First-principles data

Hf$_5$Ti$_3$Ta$_6$ [Pm, monoclinic], on the lattice of Hf5Ti3Mo6
functional: r²SCAN
density of states within about 0.4 eV of the Fermi level: 1.144 states/eV per atom

TaMnNiRh [I$\bar{4}$m2, tetragonal], +1.5% uniaxial strain along [001]
functional: r²SCAN
density of states within about 0.4 eV of the Fermi level: 0.716 states/eV per atom
largest spin moment on one atom: 3.193 μB

CoPtNi$_6$Si$_8$ [Pm, monoclinic], -3% biaxial strain in the (001) plane, other dimensions held
functional: r²SCAN
density of states within about 0.4 eV of the Fermi level: 0.248 states/eV per atom
energy relative to the unstrained cell: 31.07 meV/atom
mean in-plane stress, positive in tension: -14.14 GPa

TaRuCu$_3$Pt [R3m, rhombohedral]
functional: HSE
density of states within about 0.4 eV of the Fermi level: 0.622 states/eV per atom

CrCoPt$_6$ [P4mm, tetragonal], -2% biaxial strain in the (001) plane
functional: GGA-PBEsol
density of states within about 0.4 eV of the Fermi level: 1.285 states/eV per atom
largest spin moment on one atom: 2.579 μB
mean in-plane stress, positive in tension: -8.329 GPa

wurtz-kesterite Ag$_2$FeSiS$_4$, spins parallel
functional: GAM
density of states within about 0.4 eV of the Fermi level: 0.308 states/eV per atom
spin polarisation near the Fermi level: -99.92 %
largest spin moment on one atom: 3.291 μB

HfTi$_2$VN$_4$ [Cm, monoclinic], on the lattice of HfZr2VN4
functional: GGA-PBEsol
density of states within about 0.4 eV of the Fermi level: 0.507 states/eV per atom
largest spin moment on one atom: 1.213 μB

CoTe [I$\bar{4}$m2, tetragonal]
functional: PBEsol+SOC
density of states within about 0.4 eV of the Fermi level: 1.197 states/eV per atom